Relaxed structures from a DFT study of RuCl4 adsorbed on Ru(0001) precovered with 11.8 Si per nm²

They can include metastable forms and reference structures, such as a clean host or a free molecule. Learned potentials proposed many of the starting structures, and made any amorphous part.

A slab (Cl4Ru65Si12), relaxed in rev-vdW-DF2 with the first 32 atoms held:
81
Lattice="10.8425 0 0 -5.4212 9.3898 0 0 0 25" pbc="T T F"
Ru 0 1.565 6
Ru 2.711 1.565 6
Ru 5.421 1.565 6
Ru 8.132 1.565 6
Ru -1.355 3.912 6
Ru 1.355 3.912 6
Ru 4.066 3.912 6
Ru 6.777 3.912 6
Ru -2.711 6.26 6
Ru 0 6.26 6
Ru 2.711 6.26 6
Ru 5.421 6.26 6
Ru -4.066 8.607 6
Ru -1.355 8.607 6
Ru 1.355 8.607 6
Ru 4.066 8.607 6
Ru 1.355 0.783 8.138
Ru 4.066 0.783 8.138
Ru 6.777 0.783 8.138
Ru 9.487 0.783 8.138
Ru 0 3.13 8.138
Ru 2.711 3.13 8.138
Ru 5.421 3.13 8.138
Ru 8.132 3.13 8.138
Ru -1.355 5.477 8.138
Ru 1.355 5.477 8.138
Ru 4.066 5.477 8.138
Ru 6.777 5.477 8.138
Ru -2.711 7.825 8.138
Ru 0 7.825 8.138
Ru 2.711 7.825 8.138
Ru 5.421 7.825 8.138
Ru 0.013 1.575 10.187
Ru 2.733 1.584 10.237
Ru 8.118 1.585 10.218
Ru -1.36 3.907 10.235
Ru 1.378 3.895 10.227
Ru 2.72 6.249 10.241
Ru -2.713 6.26 10.227
Ru -0.014 6.251 10.242
Ru -4.082 8.581 10.234
Ru 4.108 8.575 10.218
Ru 5.429 1.563 10.261
Ru 4.082 3.917 10.309
Ru 6.761 3.899 10.281
Ru 5.395 6.277 10.293
Ru -1.354 8.596 10.268
Ru 1.367 8.599 10.265
Ru 9.498 0.814 12.233
Ru 1.361 0.81 12.272
Ru 0.011 3.097 12.333
Ru 1.287 5.445 12.302
Ru -1.381 5.465 12.332
Ru 4.038 0.742 12.358
Ru 6.825 0.756 12.37
Ru 6.797 5.516 12.393
Ru -2.7 7.808 12.371
Ru 0.015 7.803 12.443
Ru 2.733 7.852 12.364
Ru 2.661 3.096 12.494
Ru 8.196 3.115 12.486
Ru 5.443 3.056 12.563
Ru 3.979 5.514 12.642
Ru 5.447 7.914 12.773
Si 5.426 1.191 14.249
Si -1.261 2.21 14.275
Si 1.309 2.172 14.303
Si 4.056 3.872 14.306
Si 6.99 4.072 14.25
Si -0.257 6.098 14.315
Si 5.52 6.159 14.318
Si 2.238 6.304 14.275
Si -3.832 8.994 14.332
Si 3.982 9.103 14.342
Si -1.374 8.465 14.412
Si 1.584 8.643 14.422
Ru 5.531 4.29 16.203
Cl 5.682 1.919 16.38
Cl 7.907 4.474 16.358
Cl 3.18 4.126 16.512
Cl 5.382 6.665 16.483

A slab (Cl4Ru65Si12), relaxed in rev-vdW-DF2 with the first 32 atoms held:
81
Lattice="10.8425 0 0 -5.4212 9.3898 0 0 0 25" pbc="T T F"
Ru 0 1.565 6
Ru 2.711 1.565 6
Ru 5.421 1.565 6
Ru 8.132 1.565 6
Ru -1.355 3.912 6
Ru 1.355 3.912 6
Ru 4.066 3.912 6
Ru 6.777 3.912 6
Ru -2.711 6.26 6
Ru 0 6.26 6
Ru 2.711 6.26 6
Ru 5.421 6.26 6
Ru -4.066 8.607 6
Ru -1.355 8.607 6
Ru 1.355 8.607 6
Ru 4.066 8.607 6
Ru 1.355 0.783 8.138
Ru 4.066 0.783 8.138
Ru 6.777 0.783 8.138
Ru 9.487 0.783 8.138
Ru 0 3.13 8.138
Ru 2.711 3.13 8.138
Ru 5.421 3.13 8.138
Ru 8.132 3.13 8.138
Ru -1.355 5.477 8.138
Ru 1.355 5.477 8.138
Ru 4.066 5.477 8.138
Ru 6.777 5.477 8.138
Ru -2.711 7.825 8.138
Ru 0 7.825 8.138
Ru 2.711 7.825 8.138
Ru 5.421 7.825 8.138
Ru 0.009 1.562 10.21
Ru 2.726 1.569 10.247
Ru 8.127 1.569 10.211
Ru -1.352 3.892 10.229
Ru 1.363 3.917 10.209
Ru -2.726 6.265 10.226
Ru 0.008 6.263 10.208
Ru 4.106 8.58 10.242
Ru 5.427 1.564 10.266
Ru 4.077 3.928 10.287
Ru 6.764 3.906 10.264
Ru 2.723 6.25 10.261
Ru 5.409 6.274 10.281
Ru -4.086 8.588 10.261
Ru -1.351 8.606 10.261
Ru 1.37 8.61 10.265
Ru 1.366 0.793 12.348
Ru 9.486 0.823 12.281
Ru -0.001 3.117 12.334
Ru -1.368 5.469 12.281
Ru 1.276 5.46 12.345
Ru 4.048 0.754 12.397
Ru 6.825 0.773 12.394
Ru 2.638 3.102 12.39
Ru 5.451 3.094 12.449
Ru 8.177 3.132 12.377
Ru 6.84 5.446 12.42
Ru -2.705 7.822 12.366
Ru -0.003 7.823 12.383
Ru 2.726 7.848 12.394
Ru 3.996 5.512 12.652
Ru 5.435 7.892 12.776
Si 5.48 1.436 14.238
Si 1.343 2.266 14.234
Si 3.98 3.762 14.196
Si -1.265 2.277 14.297
Si -2.538 4.692 14.294
Si 5.603 6.086 14.259
Si -0.339 6.216 14.334
Si 2.22 6.315 14.294
Si -1.343 8.543 14.385
Si 1.488 8.654 14.42
Si -3.838 8.857 14.377
Si 3.955 9.074 14.377
Cl 5.517 2.03 16.409
Cl 2.081 2.401 16.396
Ru 3.959 3.86 16.395
Cl 5.683 5.581 16.402
Cl 2.487 5.689 16.453

A slab (Cl4Ru65Si12), relaxed in rev-vdW-DF2 with the first 32 atoms held:
81
Lattice="10.8425 0 0 -5.4212 9.3898 0 0 0 25" pbc="T T F"
Ru 0 1.565 6
Ru 2.711 1.565 6
Ru 5.421 1.565 6
Ru 8.132 1.565 6
Ru -1.355 3.912 6
Ru 1.355 3.912 6
Ru 4.066 3.912 6
Ru 6.777 3.912 6
Ru -2.711 6.26 6
Ru 0 6.26 6
Ru 2.711 6.26 6
Ru 5.421 6.26 6
Ru -4.066 8.607 6
Ru -1.355 8.607 6
Ru 1.355 8.607 6
Ru 4.066 8.607 6
Ru 1.355 0.783 8.138
Ru 4.066 0.783 8.138
Ru 6.777 0.783 8.138
Ru 9.487 0.783 8.138
Ru 0 3.13 8.138
Ru 2.711 3.13 8.138
Ru 5.421 3.13 8.138
Ru 8.132 3.13 8.138
Ru -1.355 5.477 8.138
Ru 1.355 5.477 8.138
Ru 4.066 5.477 8.138
Ru 6.777 5.477 8.138
Ru -2.711 7.825 8.138
Ru 0 7.825 8.138
Ru 2.711 7.825 8.138
Ru 5.421 7.825 8.138
Ru -0.002 1.573 10.248
Ru 2.706 1.556 10.21
Ru 8.133 1.56 10.226
Ru 1.334 3.902 10.209
Ru 4.086 3.93 10.23
Ru 6.771 3.916 10.241
Ru -2.72 6.264 10.232
Ru -0.003 6.261 10.199
Ru -1.347 8.601 10.248
Ru 5.434 1.563 10.257
Ru -1.335 3.903 10.252
Ru 2.744 6.271 10.26
Ru 5.397 6.269 10.267
Ru -4.071 8.594 10.254
Ru 1.376 8.6 10.281
Ru 4.076 8.573 10.299
Ru 1.385 0.83 12.35
Ru 4.058 0.789 12.324
Ru 2.692 3.108 12.26
Ru 8.108 3.148 12.345
Ru 1.301 5.453 12.261
Ru 6.774 0.819 12.422
Ru 9.473 0.834 12.377
Ru 5.417 3.113 12.369
Ru 6.818 5.438 12.38
Ru -1.358 5.479 12.358
Ru -2.661 7.805 12.364
Ru -0.037 7.794 12.387
Ru 4.027 5.4 12.616
Ru 2.649 7.792 12.647
Ru 0.049 3.138 12.691
Ru 5.502 7.826 12.654
Si 9.275 2.303 14.234
Si -3.787 8.836 14.242
Si 4.091 8.795 14.229
Si 5.359 1.562 14.294
Si 1.684 2.3 14.32
Si 3.88 3.596 14.332
Si -2.69 4.711 14.322
Si 0.019 4.971 14.339
Si 2.349 5.982 14.315
Si 5.549 6.111 14.261
Si -1.319 8.691 14.313
Si 1.196 8.674 14.317
Cl 9.257 1.789 16.403
Cl 4.823 6.463 16.405
Ru 4.221 8.806 16.424
Cl -4.267 9.059 16.431
Cl 1.843 8.538 16.516

A slab (Cl4Ru65Si12), relaxed in rev-vdW-DF2 with the first 32 atoms held:
81
Lattice="10.8425 0 0 -5.4212 9.3898 0 0 0 25" pbc="T T F"
Ru 0 1.565 6
Ru 2.711 1.565 6
Ru 5.421 1.565 6
Ru 8.132 1.565 6
Ru -1.355 3.912 6
Ru 1.355 3.912 6
Ru 4.066 3.912 6
Ru 6.777 3.912 6
Ru -2.711 6.26 6
Ru 0 6.26 6
Ru 2.711 6.26 6
Ru 5.421 6.26 6
Ru -4.066 8.607 6
Ru -1.355 8.607 6
Ru 1.355 8.607 6
Ru 4.066 8.607 6
Ru 1.355 0.783 8.138
Ru 4.066 0.783 8.138
Ru 6.777 0.783 8.138
Ru 9.487 0.783 8.138
Ru 0 3.13 8.138
Ru 2.711 3.13 8.138
Ru 5.421 3.13 8.138
Ru 8.132 3.13 8.138
Ru -1.355 5.477 8.138
Ru 1.355 5.477 8.138
Ru 4.066 5.477 8.138
Ru 6.777 5.477 8.138
Ru -2.711 7.825 8.138
Ru 0 7.825 8.138
Ru 2.711 7.825 8.138
Ru 5.421 7.825 8.138
Ru 0.002 1.592 10.211
Ru 2.716 1.567 10.206
Ru 8.127 1.561 10.22
Ru 1.334 3.901 10.207
Ru 6.765 3.906 10.237
Ru -2.714 6.27 10.237
Ru -0.01 6.256 10.226
Ru 4.094 8.58 10.25
Ru 5.442 1.563 10.258
Ru -1.33 3.898 10.257
Ru 4.093 3.943 10.259
Ru 2.749 6.246 10.253
Ru 5.375 6.285 10.266
Ru -4.075 8.582 10.257
Ru -1.342 8.595 10.256
Ru 1.361 8.603 10.304
Ru 1.371 0.84 12.277
Ru 4.054 0.783 12.323
Ru 9.5 0.8 12.288
Ru 2.681 3.102 12.264
Ru 1.343 5.466 12.277
Ru 6.763 5.487 12.349
Ru 5.406 3.108 12.394
Ru 8.128 3.106 12.362
Ru -1.374 5.487 12.389
Ru 2.717 7.814 12.441
Ru -2.698 7.851 12.378
Ru 6.795 0.788 12.462
Ru -0.007 7.802 12.46
Ru 5.458 7.918 12.77
Ru 0.053 3.147 12.859
Ru 3.999 5.409 12.909
Si 9.252 2.147 14.222
Si 7.971 4.63 14.154
Si 5.382 1.504 14.315
Si 1.709 2.172 14.336
Si 3.87 3.456 14.34
Si -0.008 5.135 14.265
Si 5.704 6.194 14.309
Si -1.317 8.68 14.326
Si -3.786 9.004 14.326
Si 2.264 6.242 14.394
Si 1.398 8.594 14.42
Si 3.914 8.919 14.359
Cl 9.123 2.351 16.392
Ru 7.922 4.414 16.352
Cl -0.765 5.527 16.359
Cl 6.45 6.332 16.383
Cl 6.017 3.151 16.691

A slab (Cl4Ru65Si12), relaxed in rev-vdW-DF2 with the first 32 atoms held:
81
Lattice="10.8425 0 0 -5.4212 9.3898 0 0 0 25" pbc="T T F"
Ru 0 1.565 6
Ru 2.711 1.565 6
Ru 5.421 1.565 6
Ru 8.132 1.565 6
Ru -1.355 3.912 6
Ru 1.355 3.912 6
Ru 4.066 3.912 6
Ru 6.777 3.912 6
Ru -2.711 6.26 6
Ru 0 6.26 6
Ru 2.711 6.26 6
Ru 5.421 6.26 6
Ru -4.066 8.607 6
Ru -1.355 8.607 6
Ru 1.355 8.607 6
Ru 4.066 8.607 6
Ru 1.355 0.783 8.138
Ru 4.066 0.783 8.138
Ru 6.777 0.783 8.138
Ru 9.487 0.783 8.138
Ru 0 3.13 8.138
Ru 2.711 3.13 8.138
Ru 5.421 3.13 8.138
Ru 8.132 3.13 8.138
Ru -1.355 5.477 8.138
Ru 1.355 5.477 8.138
Ru 4.066 5.477 8.138
Ru 6.777 5.477 8.138
Ru -2.711 7.825 8.138
Ru 0 7.825 8.138
Ru 2.711 7.825 8.138
Ru 5.421 7.825 8.138
Ru -0.001 1.589 10.207
Ru 2.712 1.559 10.206
Ru 8.13 1.575 10.226
Ru 1.333 3.897 10.21
Ru 6.766 3.911 10.237
Ru 2.748 6.249 10.249
Ru -2.711 6.273 10.237
Ru 0.001 6.266 10.22
Ru 5.439 1.56 10.255
Ru -1.33 3.898 10.257
Ru 4.083 3.933 10.257
Ru 5.376 6.287 10.266
Ru -4.079 8.569 10.26
Ru -1.343 8.59 10.258
Ru 1.361 8.604 10.304
Ru 4.097 8.582 10.253
Ru 1.365 0.823 12.265
Ru 4.059 0.792 12.323
Ru 9.491 0.8 12.277
Ru 2.669 3.087 12.277
Ru 1.347 5.458 12.287
Ru 6.761 5.484 12.349
Ru 5.404 3.106 12.379
Ru 8.114 3.142 12.389
Ru -1.337 5.494 12.362
Ru -2.699 7.849 12.394
Ru 2.723 7.825 12.442
Ru 6.793 0.8 12.459
Ru 0.005 7.806 12.463
Ru 4.004 5.399 12.769
Ru 0.012 3.077 12.859
Ru 5.447 7.918 12.91
Si -2.735 4.869 14.155
Si 0.057 5.001 14.222
Si 5.377 1.496 14.325
Si 1.683 2.128 14.337
Si 9.103 2.135 14.265
Si 3.862 3.472 14.326
Si 5.619 6.048 14.309
Si -1.323 8.672 14.314
Si -3.768 9.005 14.34
Si 2.365 6.235 14.359
Si 1.388 8.577 14.421
Si 3.858 9.005 14.395
Cl 8.384 2.597 16.359
Ru -2.577 5.021 16.352
Cl -0.191 5.016 16.39
Cl 5.868 5.333 16.383
Cl -2.44 7.302 16.69

A slab (Ru64Si12), relaxed in rev-vdW-DF2 with the first 32 atoms held:
76
Lattice="10.8425 0 0 -5.4212 9.3898 0 0 0 25" pbc="T T F"
Ru 0 1.565 6
Ru 2.711 1.565 6
Ru 5.421 1.565 6
Ru 8.132 1.565 6
Ru -1.355 3.912 6
Ru 1.355 3.912 6
Ru 4.066 3.912 6
Ru 6.777 3.912 6
Ru -2.711 6.26 6
Ru 0 6.26 6
Ru 2.711 6.26 6
Ru 5.421 6.26 6
Ru -4.066 8.607 6
Ru -1.355 8.607 6
Ru 1.355 8.607 6
Ru 4.066 8.607 6
Ru 1.355 0.783 8.138
Ru 4.066 0.783 8.138
Ru 6.777 0.783 8.138
Ru 9.487 0.783 8.138
Ru 0 3.13 8.138
Ru 2.711 3.13 8.138
Ru 5.421 3.13 8.138
Ru 8.132 3.13 8.138
Ru -1.355 5.477 8.138
Ru 1.355 5.477 8.138
Ru 4.066 5.477 8.138
Ru 6.777 5.477 8.138
Ru -2.711 7.825 8.138
Ru 0 7.825 8.138
Ru 2.711 7.825 8.138
Ru 5.421 7.825 8.138
Ru 0.003 1.57 10.212
Ru 2.721 1.579 10.236
Ru 5.435 1.556 10.246
Ru 8.123 1.567 10.222
Ru -1.351 3.905 10.24
Ru 1.367 3.902 10.223
Ru 6.777 3.904 10.231
Ru -2.707 6.278 10.211
Ru -0.002 6.273 10.23
Ru 2.721 6.259 10.236
Ru 4.098 8.576 10.248
Ru 4.066 3.917 10.274
Ru 5.399 6.283 10.26
Ru -4.084 8.574 10.251
Ru -1.338 8.588 10.268
Ru 1.349 8.595 10.298
Ru 1.36 0.804 12.299
Ru 4.055 0.788 12.338
Ru 9.482 0.807 12.283
Ru 1.32 5.448 12.316
Ru -1.4 5.463 12.333
Ru 6.81 5.465 12.317
Ru 6.79 0.797 12.425
Ru 0.007 3.094 12.378
Ru 5.431 3.129 12.393
Ru 8.153 3.132 12.405
Ru -2.712 7.832 12.385
Ru 2.725 7.816 12.435
Ru 2.678 3.116 12.455
Ru 4.051 5.467 12.491
Ru -0.019 7.796 12.621
Ru 5.435 7.818 12.883
Si 5.374 1.553 14.303
Si 1.326 2.183 14.324
Si 9.495 2.243 14.306
Si -2.728 4.738 14.307
Si -0.111 5.898 14.307
Si 2.448 6.134 14.324
Si 4.092 3.849 14.405
Si 5.683 5.847 14.385
Si 1.481 8.667 14.429
Si -1.41 8.769 14.368
Si -3.852 8.957 14.356
Si 3.912 9.033 14.373
